MACE-MPA-0 (machine-learned potential) run on Cd1 O3 Zn2 [Cmc2_1, orthorhombic], +2% (001) biaxial strain, out-of-plane dimension fixed finished: energy relative to the unstrained cell = 8.322 meV/atom, mean in-plane stress, positive in tension = 4.671 GPa
PBE+D3(BJ) run on BiSbTe3 [P2/m], +2% uniaxial strain along [010] (remark: doubtful: the gap is so narrow that the bands may be crossed or inverted) finished: calculated smallest direct gap = 0.080 eV